Calculated properties

1. am-InGaZnO4, In atom (neighbours O at 2.04, 2.07, 2.11, 2.15 and 2.20 Å; nearest metal Ga at 3.19 Å; 4.93 Å from the defect) at an O vacancy holding one H (charge 0; as H on metal; the missing O was bonded to 2 Ga and 1 Zn; nearest metals Zn at 1.8 Å, Ga at 1.9 Å, Ga at 1.9 Å, Zn at 3.2 Å and In at 3.3 Å): LAK on r²SCAN geometries (remark: not checked against measurements; a learned potential made the glass; it may ionize in a larger cell; the isotropic part lacks core polarization; this form is never the stable one in HSE06) ¹¹⁵In isotropic hyperfine coupling constant 79.0 MHz, ¹¹⁵In A-tensor principal value (smallest by absolute value) 77.0 MHz, ¹¹⁵In A-tensor principal value (middle by absolute value) 77.0 MHz, ¹¹⁵In HFCC (largest-magnitude principal component) 84.0 MHz